DFT results

At the PBEsol level, InRuMg (space group Amm2) (remark: without LO-TO splitting) shows a highest phonon wavenumber at q = 0 (without LO–TO splitting) of 332 1/cm.
At the r²SCAN level, Al3NiCuIrLa3 (space group P-62m) shows a density of states within about 0.4 eV of the Fermi energy of 0.659 states/eV per atom.
According to PBEsol, Fe2USi2 (space group I4/mmm) has a mean atomic volume of 13.9 Å3/atom.
At the WC level, GaInNa2Te4 (space group Amm2) shows an electron effective mass m* of 0.13 m_e.